Computed values

gaseous CrO2H2 (name: dihydridodioxochromium) was studied in binary-encounter-Bethe (BEB) theory on Hartree-Fock orbitals with an ωB97M-V threshold (remark: not checked against measurements; its ionization threshold is unsure; Hartree-Fock's electronic state may differ from DFT's), where its 200 eV total electron ionisation (EI) cross-section equals 5.50 Å², its 500 eV total electron ionisation (EI) cross-section equals 3.52 Å² and its 1000 eV total electron ionisation (EI) cross-section equals 2.22 Å².
Within binary-encounter-Bethe (BEB) theory on Hartree-Fock orbitals with an ωB97M-V threshold, gaseous CHF2CHF2 (name: 1,1,2,2-tetrafluoroethane) (remark: not checked against measurements; its ionization threshold is unsure) is found to have a 200 eV total electron ionisation (EI) cross-section of 6.75 Å², a 500 eV total electron ionisation (EI) cross-section of 4.51 Å² and a 1000 eV total electron ionisation (EI) cross-section of 2.89 Å².
gaseous RuO4 (name: ruthenium tetroxide) was studied in binary-encounter-Bethe (BEB) theory on Hartree-Fock orbitals with an ωB97M-V threshold (remark: not checked against measurements; its ionization threshold is unsure; Hartree-Fock's electronic state may differ from DFT's), where its 200 eV total electron ionisation (EI) cross-section equals 7.65 Å², its 500 eV total electron ionisation (EI) cross-section equals 4.94 Å² and its 1000 eV total electron ionisation (EI) cross-section equals 3.12 Å².
Within binary-encounter-Bethe (BEB) theory on Hartree-Fock orbitals with an ωB97M-V threshold, gaseous CoF4 (name: cobalt tetrafluoride) (remark: not checked against measurements; Hartree-Fock's electronic state may differ from DFT's) is found to have a 200 eV total electron ionisation (EI) cross-section of 5.93 Å², a 500 eV total electron ionisation (EI) cross-section of 4.15 Å² and a 1000 eV total electron ionisation (EI) cross-section of 2.72 Å².
gaseous BOCl (name: chlorooxoboron) was studied in binary-encounter-Bethe (BEB) theory on Hartree-Fock orbitals with an ωB97M-V threshold (remark: not checked against measurements), where its 200 eV total electron ionisation (EI) cross-section equals 4.55 Å², its 500 eV total electron ionisation (EI) cross-section equals 2.74 Å² and its 1000 eV total electron ionisation (EI) cross-section equals 1.68 Å².
gaseous [NbF5]2 (name: niobium pentafluoride dimer) was studied in binary-encounter-Bethe (BEB) theory on Hartree-Fock orbitals with an ωB97M-V threshold (remark: not checked against measurements; its ionization threshold is unsure; Hartree-Fock's electronic state may differ from DFT's), where its 200 eV total electron ionisation (EI) cross-section equals 14.3 Å², its 500 eV total electron ionisation (EI) cross-section equals 9.84 Å² and its 1000 eV total electron ionisation (EI) cross-section equals 6.36 Å².
gaseous c-C4F8O (name: octafluorotetrahydrofuran) was studied in binary-encounter-Bethe (BEB) theory on Hartree-Fock orbitals with an ωB97M-V threshold (remark: not checked against measurements; its ionization threshold is unsure), where its 200 eV total electron ionisation (EI) cross-section equals 12.4 Å², its 500 eV total electron ionisation (EI) cross-section equals 8.45 Å² and its 1000 eV total electron ionisation (EI) cross-section equals 5.45 Å².
Within binary-encounter-Bethe (BEB) theory on Hartree-Fock orbitals with an ωB97M-V threshold, gaseous IF7 (name: iodine heptafluoride) (remark: not checked against measurements) is found to have a 200 eV total electron ionisation (EI) cross-section of 8.85 Å², a 500 eV total electron ionisation (EI) cross-section of 6.07 Å² and a 1000 eV total electron ionisation (EI) cross-section of 3.92 Å².
Within binary-encounter-Bethe (BEB) theory on Hartree-Fock orbitals with an ωB97M-V threshold, gaseous BF2Cl (name: chlorodifluoroborane) (remark: not checked against measurements) is found to have a 200 eV total electron ionisation (EI) cross-section of 5.15 Å², a 500 eV total electron ionisation (EI) cross-section of 3.26 Å² and a 1000 eV total electron ionisation (EI) cross-section of 2.04 Å².
gaseous WF5(OH) (name: pentafluoro(hydroxo)tungsten) was studied in binary-encounter-Bethe (BEB) theory on Hartree-Fock orbitals with an ωB97M-V threshold (remark: not checked against measurements; Hartree-Fock's electronic state may differ from DFT's), where its 200 eV total electron ionisation (EI) cross-section equals 8.74 Å², its 500 eV total electron ionisation (EI) cross-section equals 5.93 Å² and its 1000 eV total electron ionisation (EI) cross-section equals 3.81 Å².
gaseous NiF2 (name: nickel difluoride) was studied in binary-encounter-Bethe (BEB) theory on Hartree-Fock orbitals with an ωB97M-V threshold (remark: not checked against measurements; Hartree-Fock's electronic state may differ from DFT's), where its 200 eV total electron ionisation (EI) cross-section equals 4.52 Å², its 500 eV total electron ionisation (EI) cross-section equals 3.22 Å² and its 1000 eV total electron ionisation (EI) cross-section equals 2.13 Å².
Within binary-encounter-Bethe (BEB) theory on Hartree-Fock orbitals with an ωB97M-V threshold, gaseous GeF4(NCMe) (name: (acetonitrile)tetrafluorogermanium) (remark: not checked against measurements) is found to have a 200 eV total electron ionisation (EI) cross-section of 10.2 Å², a 500 eV total electron ionisation (EI) cross-section of 6.54 Å² and a 1000 eV total electron ionisation (EI) cross-section of 4.13 Å².